Q: What does r2SCAN with semicore states give for an In atom (bonded to 5 O at 2.02 to 2.23 Å) in amorphous indium-zinc oxide (1:1 In:Zn) (defect-free, quenched sample 6) (remark: such values missed their lab check, which had only other elements; a learned potential made the glass)?
A: The ¹¹⁵In quadrupole coupling C_Q (eQV_zz/h) is -343 MHz.

Q: What does DFT (r2SCAN) give for N-decorated O vacancy near the interface of amorphous HfO2 on amorphous In2O3 (2.4 Å into the amorphous In2O3 from interface 1) (remark: one site in one model; a lower structure may be missing; includes a wider rearrangement of the stack; not checked against measurements)?
A: The passivation reaction energy at the midgap Fermi level of amorphous In2O3, chemical potential set by N2 molecules (negative if exothermic) is 1.60 eV and the passivation reaction energy with NH3 as source and 3/2 H2 as by-product, EF at mid-gap of amorphous In2O3 (negative if exothermic) is 2.59 eV.